Task: estimate the rev-vdW-DF2 result for the elementary step NH3* + O* → NH2* + OH* on Mo(321).
Answer: N-H distance in the transition state (breaking bond) 1.37 Å, H-O distance in the transition state (forming bond) 1.25 Å, magnitude of the transition state's imaginary frequency (rigid slab) 1423 cm-1, net Bader charge on the adsorbate in the transition state -1.06 e and zero-point correction to the forward barrier -0.14 eV